Calculated properties

ωB97X-D3(BJ) predicts that the gas-phase protolysis WCl5I + HI → WCl4I2 + HCl has a d(W–I) of the new bond in the first product of 2.63 angstrom, a Mayer bond order (MBO) of the newly formed W–I bond in the first product of 1.20, a partial atomic charge (Hirshfeld) on W in product 1 of 0.48 e, a r_H–Cl (new bond in product 2) of 1.28 angstrom and a Mayer bond order of the second product's new hydrogen–chlorine bond of 0.99.